Simulation summary

formula & space group & system & theory & remark & result \\
\hline
RuCoCu4Al6 & P2/m & at 4.5 GPa & PW91 & - & average volume per atom 13.6 A^3/atom \\
B31 NiSi & - & (001) biaxial strain, ε = +0.8% & DFT-PBEsol & - & maximum first-shell Si–neighbour separation r_max 2.689 Å; strain component in the direction normal to (001) -0.869 % \\
SnPb₄CGe₄ & R3m & - & DFT (r2SCAN) & - & density of states within about 0.2 eV of the Fermi energy 0.192 states/eV per atom \\
Ga₅N₂P₂As & I4̄m2 & - & MACE-MPA-0 (machine-learned potential) & without LO-TO splitting & highest-frequency Γ mode without LO–TO splitting 379 cm⁻¹ \\
TlBiS2 & R-3m & -1.2% uniaxial strain along [11-20] & DFT-PBEsol & - & lowest zone-centre optic mode frequency (negative when imaginary) 43.07 cm⁻¹ \\
Cd₂Sn₃O₈ & C2/m & - & HSE06@PBE & - & calculated minimum direct energy gap 2.756 eV \\
InAlO3 & Cm & -1.5% uniaxial strain along [001] & DFT (r2SCAN) & - & CBM effective mass 0.29 m0 \\
ZrV₄Nb₃N₈ & R3m & at p = 10 GPa & DFT (LDA) & - & a-axis length 2.965 Å; c lattice constant 57.95 Å; ρ 7.744 g/cm3; average nearest-neighbor distance ⟨dNN⟩ 2.069 Å; average nearest-neighbor distance at the 6-coordinate V site 2.034 Å \\
PdNi₃Si₄ & Pm & +2.25% equibiaxial strain in (100), other strain components zero & DFT-PBE & - & average nearest-neighbor distance ⟨dNN⟩ 2.349 Å; distance from silicon to the closest atom in its first coordination shell 2.283 Å; maximum first-shell Si–neighbour separation r_max 2.816 Å \\
Sc₂TeSe & P3m1 & uniaxial strain ε = -1.5% along [11̄00] & PBE+D3(BJ) & - & average transverse strain 0.393 % \\
CaZrC4 & P-1 & +3.6% biaxial strain in the (001) plane, other dimensions held & DFT (LDA) & - & DOS at the Fermi level 0.290 states/eV per atom \\
ZrTi₃O₈ & C222 & (010) biaxial strain, ε = +1.6% & DFT (r2SCAN) & - & strain energy per atom 5.454 meV per atom; average in-plane stress (σxx + σyy)/2 (tensile > 0) 4.531 GPa \\
Ti₃Nb₂N₅ & R3̄m & - & DFT (LDA) & - & density of states within about 0.2 eV of the Fermi energy 0.411 states/eV per atom \\
BaCaTi₂O₆ & Cmcm & - & rigid-ion Morse (force field) & doubtful & compression modulus 169 GPa \\
LaNiAl2 & Cmmm & +1.5% biaxial strain in the (001) plane, other dimensions held & DFT-PBEsol & - & average nearest-neighbor distance ⟨dNN⟩ 2.658 Å; distance from nickel to the closest atom in its first coordination shell 2.450 Å; maximum first-shell Ni–neighbour separation r_max 2.544 Å \\
TaNbN₂ & P6̄m2 & (0001) biaxial strain, ε = +1% & DFT-PBEsol & - & density of states within about 0.2 eV of the Fermi energy 0.204 states/eV per atom; average electron speed at the Fermi level 4.518 10⁵ m/s \\
TaNb₅N₆ & Pmm2 & - & DFT-PBEsol & - & a-axis length 2.932 Å; b 8.568 Å; c lattice constant 5.067 Å; ρ 9.517 g/cm3; average nearest-neighbor distance ⟨dNN⟩ 2.210 Å; distance from tantalum to the closest atom in its first coordination shell 2.204 Å \\
TiGe & P63/mmc & - & PET-OMat-S (machine-learned potential) & - & lowest zone-centre optic mode frequency (negative when imaginary) 113.8 cm⁻¹ \\
SiSSe & P3m1 & strained +0.75% in shear between [11̄00] and [0001] & GW (G0W0 from PBE) & - & calculated bandgap energy 1.42 eV \\
SnSi₅C₆ & Cm & (001) biaxial strain, ε = -1.2% & DFT (r2SCAN) & - & a-axis length 11.62 Å; b 3.111 Å; c lattice constant 7.569 Å; ρ 4.171 g/cm3; average nearest-neighbor distance ⟨dNN⟩ 1.889 Å; distance from tin to the closest atom in its first coordination shell 2.058 Å \\
La2YLuO6 & Pm & - & SevenNet-0 (machine-learned potential) & - & compression modulus 82 GPa \\
Sr₂TiSnO₆ & P4/mmm & - & TPSS & - & calculated bandgap energy 2.05 eV \\
NbS2 & P-3m1 & +3% biaxial strain in the (0001) plane & PBE+D3(BJ) & - & average volume per atom 19.0 A^3/atom \\
TaVMo₂Se₈ & - & nanosheet & DFT (r2SCAN) & doubtful & work function φ 5.72 eV \\